| Formula | Symmetry | System | Method | Remark | Result |
|---|---|---|---|---|---|
| α-quartz SiO2 | P3221 | B on Si's site next to C on O's site, charge 0, C1 symmetry, atom: the defect's B, with 2 O and 1 C as neighbours | r²SCAN | - | largest principal self-force constant with all other atoms frozen 50.7 eV/Å²; on-site force constant along the intermediate principal axis (all other atoms fixed) 46.6 eV/Å²; on-site force constant along the softest direction (all other atoms fixed) 15.5 eV/Å² |
| amorphous In-Ga-O with In:Ga = 1:2 | - | O atom (bonded to 2 In and 2 Ga; 3.09 Å from the defect) at an O vacancy holding one H (charge -1; as H on metal; the missing O was bonded to 2 In and 1 Ga; nearest metals Ga at 1.5 Å, In at 2.0 Å, In at 2.4 Å, Ga at 3.0 Å and Ga at 3.4 Å) | LAK on r2SCAN geometries | such values missed their lab check; a learned potential made the glass; metals trap two of the electrons, and in HSE06 such forms are almost never as stable as charge +1 | nuclear quadrupole coupling constant C_Q of ¹⁷O -2.10 MHz |
| α-Al₂O₃(0001), hydroxylated, 15.3 bridging OH groups/nm² | - | reaction O-AlMe2* + O3 → O-AlMe(CH2-OOOH)* (oxidant's insertion; following O-H* + AlMe3 → O-AlMe2* + CH4; the grafted Al is bonded to one O and one OH of the surface), surface cell area 1.37 nm² | HSE06-D3(BJ)//r2SCAN+rVV10 | not checked against measurements; an electron probably moves on adsorption; its electronic state is in doubt; the surface has already gained unpaired spins | E_ads of the unreacted molecule (negative = bound) -0.73 eV |
| Ta/1T-TiS₂ monolayer with one upper-face S monovacancy (one Ta atom, no substrate) | - | as adsorbed, bottom-side approach | r2SCAN+rVV10 | this method missed its lab check; the atom pulls one of the sheet's from its place | signed height from the midplane of the layer, positive above -1.97 Å |
| an O vacancy in amorphous In-Ga-Zn oxide (In:Ga:Zn = 2:1:2) | - | Fermi level at the conduction band minimum, against ½O2 | DD-PBE0 | a learned potential made the glass; not checked against measurements | site-to-site variation (standard deviation) of ΔH_f for the defect with charge +2 0.66 eV |
| initially bare Mo(110), then modified (added Br: 4.8 per nm²) | - | recoil ejection of Br from the surface, kick along the outward normal to the Br atom, which has 3 Br-Mo bonds to the surface and is outermost, 0.84 nm² cell at 0 K | r2SCAN+rVV10 on r2SCAN geometries | the same calculation in r2SCAN missed its lab check on differences between elements' cohesive energies | ΔE for removal of neutral Br to infinity (all atoms frozen) 4.32 eV |
| W_2 on F-terminated TiN(111), F filling every site of the next N layer | - | unreacted with the surface | r2SCAN+rVV10 | this method missed its lab check; rests on an intact structure that is metastable against reacting with the surface; an idealized termination; the flat form isn't level | energy of the heaped or upright form less the flat-lying form 0.02 eV |
| amorphous Si3N4 with 4.3 NH2 and 4.3 NH per nm² | - | reaction Mo(PhEt)2 → Mo(PhEt)* + PhEt (Mo(PhEt)2 = bis(ethylbenzene)molybdenum) at a full inhibitor layer of acetylacetone (enol) (bound by Hacac + NH2* → C5H7O2* + NH3; 3.4 per nm²), 1.16 nm² cell | optB88-vdW//r2SCAN+rVV10 | not checked against measurements; from a constrained structure, not a true saddle; its edge-sharing tetrahedra may be unusually reactive; one patch of a glass that a learned potential made; the slab has a lower form | transition-state energy relative to the separated reactants 6.86 eV; activation barrier relative to the adsorbed state 7.97 eV; inhibitor-induced shift in transition-state energy (inhibited minus uninhibited surface, each at its best site) 6.35 eV |
| gaseous IrBr2⁺ | - | quintet, cation of: iridium dibromide | ωB97X-D3(BJ) | a ground state's spin is unsure | harmonic vibrational frequency of mode 1 of 3 (ascending order) 30 1/cm; harmonic vibrational frequency of mode 2 of 3 (ascending order) 288 1/cm; harmonic vibrational frequency of mode 3 of 3 (ascending order) 348 1/cm |
| gaseous PtCp(OH) | - | name: (cyclopentadienyl)(hydroxo)platinum | ωB97M-V without VV10//ωB97X-D3(BJ) | not checked against measurements | mean electronic polarisability at zero frequency 13.8 Å3 |
| Ni(PF₃)₃ on Ni/Si-terminated NiSi(111) in the presence of preadsorbed silicon (13.0 × 10¹⁴ atoms/cm²) | - | 1.54 nm² surface supercell | r2SCAN+rVV10//rev-vdW-DF2 | the same calculation in rev-vdW-DF2 missed its lab check on clean surfaces; the search may have missed a lower arrangement of the layer | formation energy taking Ni(s), HF(g), PH₃(g) and H₂(g) as the reference states -7.47 eV; shift in adsorption energy vs. the clean surface (positive if weaker) 0.23 eV |
| the reaction CNH* → CN* + H* on Ni(111) | - | - | rev-vdW-DF2 | not checked against measurements | reaction energy E_rxn, non-interacting separate adsorbates 0.00 eV |
| GeSi3 | P-4m2 | Fe on Ge's site, an ordered alloy, with the pure elements as reservoirs | HSE06 | a hybrid suits this metal reservoir poorly; not checked against measurements | defect formation energy at mid-gap 2.39 eV; thermodynamically stable charge state at E_F = E_VBM + E_g/2 0.00 e; formation energy at the VBM for charge state 0 2.39 eV; formation energy at the VBM for charge state -1 3.00 eV |
| In-Ga-Zn oxide (amorphous, 5:1:3 metal atomic ratio) | - | O atom (bonded to 3 In and 1 Zn at 1.95 to 2.33 Å), melt-quench model no. 1, without defects | HSE06 on r2SCAN geometries | such values missed their lab check; a learned potential made the glass | nuclear quadrupole coupling constant C_Q of ¹⁷O -2.78 MHz |
| In-Ga-Zn oxide (amorphous, 2:2:1 metal atomic ratio) | - | In atom (bonded to 5 O at 2.09 to 2.23 Å) (the higher in coupling of 2 such), melt-quench model no. 5, without defects | LAK on r2SCAN geometries | such values missed their lab check, which had only other elements; a learned potential made the glass | ¹¹⁵In quadrupolar coupling constant C_Q 281 MHz |
| gaseous Co(MeCp)(CO) | - | name: carbonyl(methylcyclopentadienyl)cobalt | PBE0-D3(BJ)//ωB97X-D3(BJ) | - | IE_v 7.30 eV |
| the reaction CCCO* → C2* + CO* on Ru(10-15) | - | - | r2SCAN+rVV10//rev-vdW-DF2 | not checked against measurements | reaction energy E_rxn, non-interacting separate adsorbates -1.21 eV |
| GdScO₃ perovskite | - | (001)-oriented film under -1% biaxial strain, space group P21/m | DD-PBE0 on r2SCAN+rVV10 geometries | not checked against measurements; 4f levels left out | calculated bandgap 6.6 eV |
| a free-standing (-101) film of 8 cation layers cut from monoclinic (P21/c) HfO2 | - | with 1 × (3 O replaced by 2 N) on each face per 35 Å² cell | HSE06 on r2SCAN+rVV10 geometries | not checked against measurements; the k-mesh can miss a band edge | mean IE of the two faces 7.05 eV; mean electron affinity of the two faces 1.86 eV; calculated bandgap (counting any surface states) 5.2 eV |
| the gas-phase dissociative electron attachment e⁻ + AsMe3 → AsMe2⁻ + CH3 | - | - | CCSD(T)//ωB97X-D3(BJ) | not checked against measurements | thermochemical threshold at 0 K 2.04 eV |
| an extra La atom in amorphous silicon oxycarbide with 9% C and no H | - | charge +1, mean over cells | r²SCAN | the glass is a bond-switching model | Q_Bader(La) at the initial minimum of the migration path 2.12 e; M_tot (initial state of migration) 0 Bohr magnetons; first-neighbor distance of La at the starting point of the migration path 2.24 Å; deformation energy of the glass, initial site of the hop 5.56 eV |
| one Cl atom replacing one O atom in amorphous In-Zn oxide (In:Zn atomic ratio 1:5) | - | replacing O that was bonded to Zn at 1.94, 1.94, 2.03 and 2.14 Å, Fermi energy at the conduction band edge, with respect to ½Cl₂ and ½O₂ | HISS | a learned potential made the glass; not checked against measurements; one site in one model | E^f (q = +1) 1.01 eV |
| gas-phase dissociative ionization e⁻ + iPr-fmd → (CH3)2CHNCH + NiPr⁺ (rearranged) + 2 e⁻ | - | parent molecule: the neutral radical of the N,N'-diisopropylformamidinato ligand | PBE0-D3(BJ)//ωB97X-D3(BJ) | not checked against measurements | thermochemical threshold at 0 K 10.01 eV |
| substitutional fluorine impurity (F_O) in low-density (5.24 g cm⁻³) amorphous InGaZnO₄ | - | O site originally coordinated by two Zn at 1.99 and 2.00 Å and two In at 2.05 and 2.16 Å | HISS | a learned potential made the glass; not checked against measurements; one site in one model; the ion has left its site, so it's more like an interstitial near a neutral vacancy | transition level ε(+/−) measured down from the CBM 0.11 eV |